First-principles data

- SrZn2O3 (strontium zinc oxide) in Immm, -3% biaxial strain in the (001) plane: vdW-DF2 energy relative to the unstrained cell 15.68 meV/atom, mean in-plane stress, positive in tension -6.015 GPa
- ordered Mg0.5Zn0.5Hf0.25Zr1.75 in I4mm, +3% uniaxial strain along [001]: MACE-MPA-0 (machine-learned potential) lowest optical phonon at the zone centre (negative if imaginary) 63.92 cm⁻¹
- Rb3ClI2 in P-3m1: TM hole mass (harmonic mean over directions) 1.392 m_e
- intermetallic CuIr3 in Cmmm, +2.4% uniaxial strain along [100]: HSE06 theoretical band gap 0.00 eV
- intermetallic NbPt3 in P4/mmm: HSEsol density of states within about 0.2 eV of the Fermi level 0.543 states/eV per atom, mean Fermi velocity 7.778 10⁵ m/s
- ordered Cs0.5K0.5HBr2 in I422: r2SCAN+SOC electron effective mass 0.38 electron masses
- PbZrF6 (lead hexafluorozirconate) in Fm-3m: PET-MAD-S 1.6 (machine-learned potential) bulk modulus 50 GPa
- Al3N2P in Imm2: r2SCAN lowest optical phonon at the zone centre (negative if imaginary) 199.1 cm⁻¹
- ZrTa2Rh9 in P-3m1, +1% uniaxial strain along [11-20]: r2SCAN lattice constant a 5.495 Å, lattice constant c 6.716 Å, density 12.96 g/cm³, mean distance to the nearest neighbour 2.719 Å, shortest distance from Ta to its first shell of neighbours 2.723 Å, longest distance from Ta to its first shell of neighbours 2.775 Å
- intermetallic Ca2Ag2Al in Immm: r2SCAN lowest optical phonon at the zone centre (negative if imaginary) 86.79 cm⁻¹
- YScO2H2 in P-4m2: DD-RSH-CAM theoretical band gap 5.36 eV
- SrNiGe2 (strontium nickel germanide) in R-3m: r2SCAN+rVV10 theoretical band gap 0.00 eV
- intermetallic PdNiIn2 in Fm-3m: LDA density of states within about 0.2 eV of the Fermi level 0.379 states/eV per atom, mean Fermi velocity 9.077 10⁵ m/s
- Mg2CaBN3 in P63/mmc, -1.5% biaxial strain in the (0001) plane, other dimensions held: HSE06 theoretical band gap 0.84 eV
- Cs2MgI3Br in Immm: r2SCAN theoretical band gap 3.55 eV
- ordered KAl0.5In0.5Te2 in I-42m: PBEsol bulk modulus 20 GPa